Simulation summary

1. gas-phase ligand exchange WH2Cp2 + SiH2I2 → WHCp2I + SiH3I: PBE0-D3(BJ)//ωB97X-D3(BJ) (remark: not checked against measurements) reaction enthalpy ΔHr (298 K) -8.8 kJ/mol
2. reaction Ru(Me-amd)2(CO)2* → Ru(Me-amd)(CO)2* + Me-amd* on Ru(10-15) precovered with 17.7 Si per nm², 1.69 nm² cell, Me-amd: N,N'-dimethylacetamidinate: rev-vdW-DF2 (remark: this method missed its lab check on clean surfaces' barriers; the surface itself rearranges; the layer is metastable; DFT didn't follow the whole path) forward activation barrier from the adsorbed reactant 0.31 eV, transition-state energy referenced to the vapour-phase reactant -2.09 eV
3. isolated Ca atom on free-standing monolayer 1H-MoS2 containing a tilt grain boundary of misorientation angle 21.8° made of 5- and 7-membered rings with Mo-Mo homoelemental bonds: HSE06+rVV10 on r2SCAN+rVV10 geometries (remark: not checked against measurements; the saddle is unconfirmed) barrier to cross the sheet from its landing position 5.20 eV
4. metallic rhodium (Rh) [Fm-3m], step along [001] on the (110) surface, non-reconstructed (210) vicinal slab, 1 ML step height, 4.0 Å terrace width: PBEsol (remark: rough, as it depends on the slab's thickness; such dipoles came out smaller than the few measured ones) step dipole per period along the edge (positive values lower the work function) -0.006 D
5. monoclinic (P21/c) ZrO2 with Y on 12.5% of the cation sites and compensating vacancies on 3.12% of the O sites, clamped to the polar phase's (001) plane at 0% biaxial strain, in its own lowest orientation, one quasi-random Zr28Y4O62 cell: r2SCAN+rVV10 (remark: not checked against measurements; a more distorted form of the stress-free polar phase is lower) energy difference from the polar Pca2_1 film, E − E_film(Pca2_1) -23.7 meV per formula unit
6. SiMe3(NMe2) adsorbed on chlorinated α-Al2O3(0001), with 5.1 terminal Cl and 5.1 bridging OH per nm², non-dissociative adsorption, θ = 0.73 nm⁻²: r2SCAN+rVV10 sum of the net atomic Bader charges over the adsorbate 0.01 e, vacuum level shift ΔE_vac due to adsorption -0.08 eV
7. HfAl2O5 in the amorphous state, reaction Al-O + H2 → Al-H + H-O of one molecule with one Al-O bond, in the transition-state structure for one 1.66 Å bond of the attacked AlO4 unit, selected for a low-energy TS, the leaving O bridging 2 Al at an angle of 139°: r2SCAN+rVV10 (remark: a learned potential made the glass; other bonds change too; the attacked bond doesn't fully break) wavenumber of the imaginary mode with the remaining glass immobilised 446 1/cm, Al–O distance for the scissile bond (attacked to departing atom) 1.75 Å, Al–H distance (attacked atom to the molecule's attacking atom) 2.26 Å, r(attacking H···transferred H) 1.67 Å, distance between the leaving-group oxygen and the transferring hydrogen 0.99 Å
8. a-In-Ga-O (cation ratio In:Ga = 1:2), In atom (bonded to 5 O and 1 H; to 6 O without the defect; 2.10 Å from the defect) at an O vacancy holding one H (charge +1; as H on metal; the missing O was bonded to 2 In and 1 Ga; nearest metals Ga at 1.7 Å, In at 2.1 Å, In at 2.3 Å, Ga at 3.4 Å and Ga at 3.5 Å): r2SCAN (remark: not checked against measurements; a learned potential made the glass; without the cell's charged background, about 0.2 eV higher per unit of positive charge; with the core hole its sign may differ) initial-state contribution to the In 1s binding energy shift from the average over In atoms in the defect-free film 0.76 eV, initial-state In 1s core-level binding energy shift relative to the same atom in the defect-free structure 0.79 eV
9. 6-layer stack of BN in Ab Bc Ab Ca Ab Bc stacking, stacking order: bottom → top, anions: uppercase: r2SCAN+rVV10 (remark: not checked against measurements) ⟨φ⟩_2 − ⟨φ⟩_1 (layer averages of the electrostatic potential at the atoms, numbered from the lowest layer) 139.2 mV, charge transfer (CT) in electrons from lower layer 1 to upper layer 2 -3.30 ×10¹² cm⁻², ⟨φ⟩_3 − ⟨φ⟩_2 (layer averages of the electrostatic potential at the atoms, numbered from the lowest layer) -118.2 mV, charge transfer (CT) in electrons from lower layer 2 to upper layer 3 3.23 ×10¹² cm⁻², ⟨φ⟩_4 − ⟨φ⟩_3 (layer averages of the electrostatic potential at the atoms, numbered from the lowest layer) -121.6 mV, charge transfer (CT) in electrons from lower layer 3 to upper layer 4 3.28 ×10¹² cm⁻²
10. Mo3Al [Pm-3n], Sc migration by the vacancy mechanism, on Mo's site, paired with a vacancy of Mo: r2SCAN (remark: this method missed its lab check; an upper bound) diffusion activation energy at constant vacancy concentration 3.23 eV
11. monoclinic zirconium oxide [P2_1/c], Mg_Zr-Si_Zr complex, charge -1, spin 1/2, about C1 symmetry, nucleus: Zr with 7 O at 2.09 to 2.19 Å, 2.09 Å from the atom with the most spin: HSE06 (remark: this charge is never the stable one) e²qQ/h (⁹¹Zr) -34.0 MHz, EFG asymmetry (Vxx − Vyy)/Vzz 0.42, N↑ − N↓ in the atom's Voronoi cell -0.018 electrons, net s-electron spin within the atom's projector augmented-wave sphere -0.003 electrons, PAW-sphere p spin population of the atom -0.001 electrons, d-projected spin magnetization within the atom's PAW sphere -0.014 electrons
12. S_O near the a-HfO2/monolayer MoS2 interface, a-HfO2 side, 5.5 Å from interface 2, site with 3 Hf nearest neighbors: r2SCAN+rVV10 (remark: one site in one model; a metastable level in HSE06; the same calculation in HSE06 missed its lab check) Fermi level at the +1/0 charge-state crossover, relative to the monolayer MoS2 VBM 0.96 eV
13. titanium mononitride (TiN) [Fm-3m], La_Ti, rich limits from the elemental reference phases or the onset of spontaneous vacancy formation, neglecting secondary compound phases: r2SCAN (remark: not checked against measurements) heat of solution of bulk lanthanum at the Ti-rich limit 4.11 eV, heat of solution of bulk lanthanum at the N-rich limit 1.90 eV
14. bare Si(111), with adatoms and rest atoms (2×2), C atom (in CH3AlCl; bonded to 3 H and Al) of reacted AlMe2Cl (split into CH3AlCl (on Si) and CH3 (on Si)), at a coverage of 0.65/nm²: HSE06 ΔSCF on r2SCAN+rVV10 geometries (remark: its lab check passed, but had no case like this; the real surface's full reconstruction is left out; other products may be lower) binding energy Eb of the carbon 1s level with respect to the vacuum level of the surface without adsorbates (calibrated to one measured line) 288.49 eV
15. ZnCl2 adsorbed on W(110): RPBE//rev-vdW-DF2 (remark: the same calculation in rev-vdW-DF2 missed its lab check; some starts fell apart, so it may be short-lived) Ead (negative = bound) -1.20 eV, formation energy, ΔE_form, using solid Zn, HCl gas and H2 gas as references -2.26 eV
16. reaction MoO2(acac)2* → MoO(acac)2* + O* on Mo(321) precovered with 7.8 O per nm², 1.67 nm² cell, acac: acetylacetonate: optB88-vdW//rev-vdW-DF2 (remark: the same calculation in rev-vdW-DF2 missed its lab check on clean surfaces' barriers; the barrier may be far too high, as the top wasn't joined to the reactant; no saddle, as the path falls straight to the products) activation energy along the proposed path, from the adsorbed reactant 0.58 eV, E_max of the proposed path vs. gas-phase reactant -3.27 eV